compound  space group  system  theory  remark  result
the reaction RhF6* → RhF5* + F* on Rh(111) precovered with 6.0 CH3 per nm²  -  1.01 nm² cell  rev-vdW-DF2  the search may have missed a lower arrangement of the layer  breaking Rh-F bond distance at the TS 2.66 Å; absolute value of the transition-state imaginary frequency, frozen slab 30 cm⁻¹; net atomic Bader charges summed over the adsorbate in the transition state -1.85 e; ZPE(TS) − ZPE(reactant state) -0.02 eV
reaction CH3CH(CH3)OH* → CH3CH(CH3)O* + H* on Ru(0001) precovered with 1.3 COD per nm²  -  1.59 nm² cell, cod: 1,5-cyclooctadiene  harmonic transition-state theory on RPBE//rev-vdW-DF2  any barrier to entering the layer is left out; may be too fast, as any rise to the separated fragments isn't counted  log10(sr) at 300 °C, with sr the reactive sticking coefficient without blocking by the layer -9.9
cleavage of the ring–SiI3 bond in cyclo[CH(SiI3)CHCHCHCH]*, giving (Cp)* and SiI3*, on the (131) face of the C54 phase of TiSi2 terminated by Si/Ti (axes a < b < c)  -  -  r²SCAN+rVV10//rev-vdW-DF2  the same calculation in rev-vdW-DF2 missed its lab check; it probably has a faster way to split  activation barrier relative to the adsorbed reactant 0.20 eV; transition-state energy referenced to the vapor-phase reactant -2.09 eV
otherwise unpassivated Si(001)-(2×1) with Ge in the topmost layer  -  reaction SiHCl2* → SiCl2* + H* (decomposition of an adsorbed fragment; the group's H moves to a surface Ge atom that is two bonds from its site) at the two atoms of one dimer (Ge-SiHCl2 and Ge-H), surface cell area 2.36 nm²  r²SCAN+rVV10  not checked against measurements; a bare dimer is flat rather than buckled in some state; the reference surface relaxed to a lower form  reaction energy, E(products) − E(reactants) 0.78 eV; ΔE_rxn, product at the best site found -0.30 eV
alpha-Al2O3  R-3c  F on O's site next to Zr on Al's site, charge +1, spin 1/2, about C1 symmetry, nucleus: Al with 5 O at 1.76 to 2.00 Å, 2.9 Å from the atom with the most spin  r²SCAN on HSE06 geometries  -  ²⁷Al nuclear quadrupole coupling constant (NQCC) 5.07 MHz; spin density integrated over the atom's Voronoi cell 0.038 electrons
interstitial hydrogen in amorphous indium tin oxide (In:Sn = 1:1)  -  site mean  DD-PBE0  a learned potential made the glass; not checked against measurements; leaves out levels buried in the valence band, so may be too shallow; some of its traps are shallow in r2SCAN, and may ionise in a larger cell  filled KS level relative to the conduction band edge, charge state -1, as a hydroxyl next to two trapped electrons -1.26 eV
Si2Cl6 adsorbed on the (100) face of CoSi terminated by both cobalt and silicon and already bearing 13.7 silicon adatoms per square nanometer  -  1.17 nm² surface supercell  RPBE//rev-vdW-DF2  the same calculation in rev-vdW-DF2 missed its lab check on clean surfaces  adsorbate binding energy (negative = attractive) 0.42 eV
hydroxylated m-HfO2(-111) surface (OH coverage: 2.3 nm⁻² terminal, 2.3 nm⁻² bridging)  -  band of the symmetric Ru-C stretch of CH bonded to two C and Ru (one mode per cell) at the reacting site after the step O-H* + RuCp2 → O-Ru(C5H5)* + CpH, 1.3 nm² supercell  r²SCAN+rVV10  such values missed their lab check in r2SCAN+rVV10; the product may have lower forms  harm. freq. 399 cm⁻¹; harmonic frequency ω of the deuterated analog (D for H) 376 cm⁻¹
pristine Mo(110)  -  band of the antisymmetric C-H stretch of CH3 bonded to Al (2 modes per cell) at the reacting site after the step AlMe3 → AlMe2* + Me*, 1.1 nm² supercell  rev-vdW-DF2  the product may have lower forms  average length of the stretching bonds 1.103 Å
Fe_2 cluster on 1L-MoTe2  -  putative global minimum, unreacted with the surface  rev-vdW-DF2  the same calculation in r2SCAN+rVV10 missed its lab check; an atom lies within the surface; includes the cost of raising sunken adatoms to the surface; rests on an intact structure that is metastable against reacting with the surface  binding energy per atom relative to isolated adatoms (positive = bound) -1.01 eV; reaction energy for cluster(N) → cluster(N−1) + isolated adatom, all adsorbed -2.03 eV
Si(110) with a single hydrogen atom chemisorbed on each first-layer silicon atom  -  etch step (*Si)(*SiH)2Si(CH3) + HCl(g) → (*Si)(*SiH)SiCl(CH3) + *SiH2 (HCl breaking the Si-Si chain bond), 1.25 nm² supercell  r²SCAN+rVV10  -  ZPE correction to Ea (adsorbed state → TS) 0.00 eV; ΔZPE (separated reactants → TS) 0.02 eV; ZPE correction to the reactant adsorption energy 0.02 eV; zero-point energy correction to the reaction energy relative to the separated reactants 0.06 eV
zinc-blende GaAs  F-43m  Re on Ga's site, charge 0, atom: As with 1 Re at 2.40 Å and 3 Ga at 2.48 Å, 2.4 Å from the defect  HSE06 ΔSCF on r²SCAN geometries  such values missed their lab check; one k-point can split like atoms by about 0.3 eV  As 3d binding energy shift with respect to the pristine bulk -0.09 eV
gaseous SbH2I  -  name: dihydridoiodoantimony  binary-encounter-Bethe (BEB) theory on G0W0 levels//ωB97X-D3(BJ)  not checked against measurements  incident electron energy at maximum ionization cross section 52 eV
amorphous In-Zn-O with In:Zn = 5:1  -  O atom (bonded to 4 In; 2.75 Å from the defect) at an O vacancy holding two H (charge 0; as two H on metals; the missing O was bonded to 2 In and 1 Zn; nearest metals Zn at 1.9 Å, In at 2.2 Å, In at 2.4 Å, Zn at 3.2 Å and In at 3.4 Å)  LAK on r²SCAN geometries  such values missed their lab check; a learned potential made the glass; the structure isn't a minimum in HSE06  ¹⁷O NMR quadrupolar coupling parameter C_Q 3.15 MHz
zb-Al0.67Sc0.33N:Zn,Si with Zn on 8.33% and Si on 8.33% of cation sites  -  fully relaxed, single Al24Sc16Si4Zn4N48 SQS  DFT (PBEsol)  not checked against measurements  lattice constant a 4.529 Å
free-standing (001) slab of antipolar orthorhombic (Pbca) HfO2 with 6 cation layers  -  10.0 × 5.2 × 5.0 Å cell setting, bare surfaces, 2 Hf replaced by Al in the topmost cation layer and 1 O removed from the slab per 52 Å² cell  r²SCAN+rVV10  not checked against measurements  mean doping-induced bond-vector change in cation layer 1 from the dopant-side face 0.68 Å; mean doping-induced bond-vector change in cation layer 2 from the dopant-side face 0.42 Å; mean doping-induced bond-vector change in cation layer 3 from the dopant-side face 0.13 Å; mean doping-induced bond-vector change in cation layer 4 from the dopant-side face 0.07 Å; mean doping-induced bond-vector change in cation layer 5 from the dopant-side face 0.02 Å; mean doping-induced bond-vector change in cation layer 6 from the dopant-side face 0.01 Å
fourth intermediate in the aqueous cleavage of the Si-N bond of SiF3-NHSiH3 (a cluster model of silicon nitride) by F⁻  -  6 further explicit waters, etchant at 1 mol/L, associative path; at this point: adduct  B3LYP-D4/C-PCM  -  Si–N distance to the leaving group 1.992 Å; new-bond length d(Si–O) 1.746 Å; angle θ between the newly formed bond and the bond to the leaving group (LG) 89 degrees
compacted amorphous SiO2  -  reaction Si-O + HCl → Si-Cl + H-O of one molecule with one Si-O bond, a single 1.65 Å bond, picked for its low product energy, between the attacked Si (bound to 4 O) and the leaving O (bound to 2 Si, bond angle 123°)  r²SCAN+rVV10  the glass is a bond-switching model  zero-point correction ΔE_ZPE for the intact molecule adjacent to the bond before reaction (vs. isolated molecule and pristine glass) 0.07 eV; zero-point correction to ETS, with the free gas and the empty glass as reference 0.00 eV; reaction-energy zero-point correction ΔZPE (free gas and pristine glass as reference) 0.13 eV
low-density amorphous InGaZnO4 (4.75 g/cm³)  -  In atom (bonded to 4 O; to 5 O without the defect; 3.68 Å from the defect) at interstitial H (charge +1; as a hydroxyl; nearest metals Ga at 2.4 Å, Zn at 2.6 Å, In at 2.7 Å, Ga at 3.2 Å and Zn at 3.3 Å)  HSE06 on r²SCAN geometries  such values missed their lab check, which had only other elements; a learned potential made the glass; includes a lasting rearrangement of the glass  C_Q (e²qQ/h) of ¹¹⁵In 607 MHz
fluorinated m-ZrO2(-111) with 18.0 F/nm²  -  ligand transfer F* + CCl4 → Cl* + CFCl3, which hands Cl to a top Zr atom (originally bonded to 5 F and 3 O), surface unit cell of 1.33 nm²  r²SCAN+rVV10  the saddle may be that of another motion; the starting site has a lower form; the surface is metastable, as it has a lower form  ΔZPE of activation from the adsorbed state 0.01 eV; ΔZPE of the transition state relative to the separated reactants 0.03 eV
polar orthorhombic (Pca21) Hf0.25Zr0.75O2 with La on 6.25% of the cation sites and compensating vacancies on 1.56% of the O sites  -  zero external stress, one Zr23Hf7La2O63 SQS supercell, one domain, index 1 for the long axis and 3 for the polar axis, pointing along P relative to fluorite  DFT (PBEsol)  not checked against measurements  stiffness matrix element C44 79 GPa; stiffness matrix element C55 74 GPa; stiffness matrix element C66 105 GPa
amorphous oxide with a metal composition of In:Ga:Zn = 3:2:1  -  In atom (with a share of the trapped electrons; neighbours O at 2.15, 2.25, 2.37 and 2.55 Å; nearest metal In at 3.16 Å; 2.63 Å from the defect) at interstitial H (charge -1; as a hydroxyl; nearest metals In at 2.6 Å, Ga at 2.6 Å, In at 2.6 Å, In at 2.6 Å and Ga at 2.9 Å)  HSE06 ΔSCF on r²SCAN geometries  not checked against measurements; a learned potential made the glass; it may ionize in a larger cell; metals trap two of the electrons, and in HSE06 such forms are almost never as stable as charge +1; without the cell's charged background, about 0.2 eV higher per unit of positive charge  In 3d BE shift vs. mean In BE of the defect-free film -0.83 eV
MoP  P-6m2  free-standing 1.13 nm thick (11-20) film, 7 atomic layers, with 5.6 N atoms/nm² adsorbed in an ordered layer on the top face, 300 K, current along [1-100]  PBEsol + non-self-consistent spin-orbit coupling on rescaled r²SCAN geometries  not checked against measurements; functionals differ widely on its moments  Sharvin conductance per width GSh/W at a Fermi-level offset of -0.2 eV 4.15 G₀/nm; Sharvin conductance per width GSh/W at a Fermi-level offset of -0.1 eV 4.35 G₀/nm; Sharvin conductance per width GSh/W at a Fermi-level offset of +0.1 eV 4.52 G₀/nm; Sharvin conductance per width GSh/W at a Fermi-level offset of +0.2 eV 3.80 G₀/nm
hydrogen atom adsorbed on Al/Rh-terminated RhAl (110) with Al precoverage of 15.8 per nm²  -  1.01 nm² surface supercell  rev-vdW-DF2  the surface itself rearranges  adsorbate net charge from Bader charge analysis -0.70 e; work function change upon adsorption, ΔΦ 0.35 eV; highest harmonic vibrational frequency of the adsorbate 1767 cm⁻¹